GGA-PBE run on Ag2NiGe (P3m1), at 5 GPa finished: cell length a = 2.900 angstrom, unit-cell parameter c = 8.416 angstrom, theoretical density = 9.404 g cm⁻³, average distance from each atom to its closest neighbor = 2.558 angstrom, avg. NN distance at the Ni site (12 neighbors) = 2.714 angstrom
PBE+D3(BJ) run on ordered Hf0.5Zr0.5S2 (P-3m1, No. 164), (0001) plane strained biaxially by -1.2% finished: cell length a = 3.573 angstrom, unit-cell parameter c = 23.05 angstrom, theoretical density = 5.187 g cm⁻³, average distance from each atom to its closest neighbor = 2.537 angstrom, shortest Zr–neighbor distance in the first coordination shell = 2.544 angstrom, distance from Zr to its farthest first-shell neighbor = 2.544 angstrom
PBE+D3(BJ) run on 3R-niobium(IV) selenide, (0001) plane strained biaxially by -4.5% finished: cell length a = 3.262 angstrom, unit-cell parameter c = 18.88 angstrom, theoretical density = 7.181 g cm⁻³, average distance from each atom to its closest neighbor = 2.563 angstrom, shortest Nb–neighbor distance in the first coordination shell = 2.562 angstrom, distance from Nb to its farthest first-shell neighbor = 2.565 angstrom [observed: unstrained NbSe2 (3R, R3m): a = 3.45, c = 18.88 Å (phase reported at Nb excess x about 0.11); unstrained NbSe2 (4H): density 6.46 g/cm³]
PBE+U run on Ni3BiLi4O8 (R-3m, No. 166) finished: cell length a = 6.064 angstrom, unit-cell parameter c = 14.80 angstrom
PBE+D3(BJ) run on Ni3TeP3Cl3 (R3, No. 146) finished: cell length a = 5.818 angstrom, unit-cell parameter c = 20.09 angstrom, theoretical density = 4.254 g cm⁻³, average distance from each atom to its closest neighbor = 2.255 angstrom, shortest Ni–neighbor distance in the first coordination shell = 2.122 angstrom, distance from Ni to its farthest first-shell neighbor = 2.412 angstrom
r²SCAN run on RuHfSr2O6 (I4/m, No. 87) finished: cell length a = 5.643 angstrom, unit-cell parameter c = 8.078 angstrom, theoretical density = 7.111 g cm⁻³, average distance from each atom to its closest neighbor = 2.124 angstrom
GGA-PBEsol run on Li3Ag2F5 (I4/mmm, No. 139), 3 GPa finished: cell length a = 2.895 angstrom, unit-cell parameter c = 23.80 angstrom, theoretical density = 5.518 g cm⁻³, average distance from each atom to its closest neighbor = 2.018 angstrom, shortest Ag–neighbor distance in the first coordination shell = 2.320 angstrom, distance from Ag to its farthest first-shell neighbor = 2.320 angstrom
GGA-PBE run on ordered Ba0.5Sr0.5RuO3 (P4/mmm, No. 123), +2% strain applied along the [110] axis finished: cell length a = 4.032 angstrom, unit-cell parameter c = 7.979 angstrom, theoretical density = 6.697 g cm⁻³, average distance from each atom to its closest neighbor = 2.159 angstrom, shortest O–neighbor distance in the first coordination shell = 1.971 angstrom, distance from O to its farthest first-shell neighbor = 2.019 angstrom
r²SCAN run on In4Ga2P3As3 (Cm) finished: cell length a = 18.05 angstrom, b-axis length = 4.135 angstrom, unit-cell parameter c = 8.297 angstrom, theoretical density = 5.051 g cm⁻³, average distance from each atom to its closest neighbor = 2.477 angstrom, β angle of the conventional unit cell = 103.3 degrees
PBE+D3(BJ) run on PtVTe4 (P2/m, No. 10), (001) plane strained biaxially by -2% finished: cell length a = 5.534 angstrom, b-axis length = 3.758 angstrom, unit-cell parameter c = 7.003 angstrom, theoretical density = 8.630 g cm⁻³, average distance from each atom to its closest neighbor = 2.687 angstrom, shortest Te–neighbor distance in the first coordination shell = 2.672 angstrom
GGA-PBE run on molybdenum diboride (MoB2) (P63/mmc, No. 194) finished: cell length a = 3.018 angstrom, unit-cell parameter c = 13.96 angstrom, theoretical density = 7.094 g cm⁻³, average distance from each atom to its closest neighbor = 1.938 angstrom, shortest distance between molybdenum and a neighbouring atom = 2.217 angstrom [observed: MoB2 (hexagonal, P6/mmm): density 7.8 g/cm³]
GGA-PBE run on chalcopyrite copper indium ditelluride finished: cell length a = 6.294 angstrom, unit-cell parameter c = 12.64 angstrom, theoretical density = 5.751 g cm⁻³, average distance from each atom to its closest neighbor = 2.672 angstrom, shortest Te–neighbor distance in the first coordination shell = 2.608 angstrom, distance from Te to its farthest first-shell neighbor = 2.862 angstrom [observed: a = 6.17 Å (chalcopyrite, 300 K), density 6.1 g/cm³ (chalcopyrite)]
PBE+D3(BJ) run on Sn2TiS2Se4 (P3m1, No. 156), +2% strain applied along the [11-20] axis finished: cell length a = 3.682 angstrom, unit-cell parameter c = 17.60 angstrom, theoretical density = 5.285 g cm⁻³, average distance from each atom to its closest neighbor = 2.612 angstrom, shortest S–neighbor distance in the first coordination shell = 2.575 angstrom, distance from S to its farthest first-shell neighbor = 2.603 angstrom
r2SCAN+D3(BJ) run on In2TeP (Imma), at 2 GPa finished: cell length a = 6.904 angstrom, b-axis length = 7.060 angstrom, unit-cell parameter c = 8.307 angstrom, theoretical density = 6.369 g cm⁻³, average distance from each atom to its closest neighbor = 2.745 angstrom, shortest P–neighbor distance in the first coordination shell = 2.679 angstrom
GGA-PBE run on YAlO3 (R-3c) finished: cell length a = 5.305 angstrom, unit-cell parameter c = 12.75 angstrom, theoretical density = 5.254 g cm⁻³, average distance from each atom to its closest neighbor = 1.975 angstrom [observed: YAlO3 (perovskite, Pnma): density 5.35 g/cm³ (from unit-cell volume)]
rev-vdW-DF2 run on MoTaS2Te2 (P-6m2, No. 187), +1.6% strain applied along the [0001] axis finished: cell length a = 3.314 angstrom, unit-cell parameter c = 13.77 angstrom, theoretical density = 7.557 g cm⁻³, average distance from each atom to its closest neighbor = 2.630 angstrom, shortest Te–neighbor distance in the first coordination shell = 2.813 angstrom, distance from Te to its farthest first-shell neighbor = 2.813 angstrom
GGA-PBE run on Cu3Li (I4/mmm, No. 139), (110) plane strained biaxially by -1.5% finished: cell length a = 3.647 angstrom, unit-cell parameter c = 7.236 angstrom, theoretical density = 6.823 g cm⁻³, average distance from each atom to its closest neighbor = 2.542 angstrom, shortest Cu–neighbor distance in the first coordination shell = 2.542 angstrom, distance from Cu to its farthest first-shell neighbor = 2.615 angstrom
GGA-PBEsol run on HfZrN2 (P4/nmm), -1.2% biaxial strain in the (110) plane finished: cell length a = 3.184 angstrom, unit-cell parameter c = 17.91 angstrom, theoretical density = 10.89 g cm⁻³, average distance from each atom to its closest neighbor = 2.219 angstrom, shortest Zr–neighbor distance in the first coordination shell = 2.232 angstrom, distance from Zr to its farthest first-shell neighbor = 2.276 angstrom
GGA-PBE run on Fe2SiSn2 (Cmce, No. 64) finished: cell length a = 5.520 angstrom, b-axis length = 17.88 angstrom, unit-cell parameter c = 6.592 angstrom
PBE+D3(BJ) run on ReMo2WSe8 (Pmm2, No. 25), (010) plane strained biaxially by -1% finished: cell length a = 3.219 angstrom, b-axis length = 12.81 angstrom, unit-cell parameter c = 5.615 angstrom, theoretical density = 8.562 g cm⁻³, average distance from each atom to its closest neighbor = 2.516 angstrom, shortest W–neighbor distance in the first coordination shell = 2.522 angstrom
DFT-LDA run on Cr3MnSi4 (R3) finished: cell length a = 6.375 angstrom, unit-cell parameter c = 7.758 angstrom, theoretical density = 5.898 g cm⁻³, average distance from each atom to its closest neighbor = 2.265 angstrom, shortest Cr–neighbor distance in the first coordination shell = 2.278 angstrom, distance from Cr to its farthest first-shell neighbor = 2.776 angstrom
GGA-PBE run on titania (TiO2) (Pnma, No. 62) finished: cell length a = 5.983 angstrom, b-axis length = 3.772 angstrom, unit-cell parameter c = 9.064 angstrom, theoretical density = 2.593 g cm⁻³, average distance from each atom to its closest neighbor = 1.843 angstrom, shortest distance between titanium and a neighbouring atom = 1.788 angstrom [observed: TiO2 (phase not stated): density 4.25 g/cm³ (theoretical density)]
r²SCAN run on Cu3K3As2 (R-3m, No. 166), (0001) plane strained biaxially by -1.5% finished: cell length a = 5.658 angstrom, unit-cell parameter c = 20.76 angstrom, theoretical density = 3.962 g cm⁻³, average distance from each atom to its closest neighbor = 2.736 angstrom, shortest K–neighbor distance in the first coordination shell = 3.272 angstrom, distance from K to its farthest first-shell neighbor = 3.827 angstrom
GGA-PBEsol run on WMoS4, sheet, +1% uniaxial strain along a shortest lattice vector finished: cell length a = 3.175 angstrom, b-axis length = 5.434 angstrom, average distance from each atom to its closest neighbor = 2.392 angstrom, distance between the outermost atomic planes = 3.117 angstrom, shortest Mo–neighbor distance in the first coordination shell = 2.395 angstrom, distance from Mo to its farthest first-shell neighbor = 2.399 angstrom